DFT results

We ran HSE06 with spin-orbit coupling where it matters, at 300 K on HgPt2Se2S2 in P2/m (carriers: electrons) and found that its m*$_{DOS}$,e (HSE06) is 2.18 m₀.
We ran DFT (r2SCAN) on rhombohedral Zr$_3$B$_4$S in R$\bar{3}$m, No. 166 and found that its intrinsic resistivity at 300 K is 14.1 μΩ-cm.
We ran r2SCAN+U on BaPrCuFeO5 in P4mm and found that its atomic volume is 13.4 A^3/atom.
We ran DFT (r2SCAN) on monoclinic Sc$_4$Zr$_2$SiS$_5$ in C2/m, No. 12 and found that its second-largest principal plasma energy ħω_p as a fraction of the largest is 0.86, its solar absorptance of a flat surface is 44 %, its visible light transmittance of a film 200 nm thick is 0.00 %, its −Re(ε)/Im(ε) at a wavelength of 555 nm is 0.00, its reflectivity at 555 nm is 32 % and its polarised reflectance contrast ΔR at 555 nm is 12 points.
When hexagonal Zr$_2$NbReC$_4$ in P6$_3$/mmc, No. 194 is calculated with DFT (r2SCAN), the atomic volume is 11.7 A^3/atom.
We ran Boltzmann equation in r2SCAN+rVV10 on HgZnGeTe4 in I-4 (temperature: 300) and found that its mean κ$_{lat}$ at T = 300 K obtained by solving the phonon Boltzmann equation with r2SCAN force constants is 1.52 W/m·K, its worst-direction phonon thermal conductivity k$_{ph}$ at 300 K (Boltzmann transport, r2SCAN) is 1.48 W/m·K, its ratio of largest to smallest principal lattice thermal conductivity at 300 K from the phonon Boltzmann equation at the r²SCAN level is 1.08, its mean relative phonon linewidth at 300 K (BTE, r2SCAN) is 1.95 % and its off-diagonal fraction κ$_{OD}$/κ$_L$ at 300 K (BTE, r2SCAN) is 3.04 %.
We ran HSE06+D3 on monoclinic BiAsO$_3$ in P2$_1$/c, No. 14 and found that its atomic volume is 14.6 A^3/atom.
We ran DFT (r2SCAN) on Cs4Hg3Zn3Ge2Se12 in C2/c and found that its crystal density is 5.33 g/cm3, its energy relative to the most stable decomposition products is 14 meV atom⁻¹ and its cohesion energy is 2.75 eV/atom.
We ran hybrid DFT (HSE06) on cubic Ge$_3$P$_4$ in P$\bar{4}$3m, No. 215 and found that its heat of formation is 0.03 eV/atom.
When tetragonal Ti$_6$ReN$_4$ in I4/mmm, No. 139 is calculated with DFT (r2SCAN), the intrinsic resistivity at 300 K is 30.5 μΩ-cm.
We ran DFT (PBEsol) on trigonal Be$_{12}$SiB$_6$ in P3m1, No. 156 (wavelength: 633, thickness: 10) and found that its polarised reflectance contrast ΔR at 633 nm is 18 points and its color coordinate difference a* − b* is 19.
When the (0001) face of hexagonal HfVN$_3$ in P6$_3$/mmc, No. 194 is calculated with DFT (r2SCAN), the surface energy σ is 1.17 J/m^2.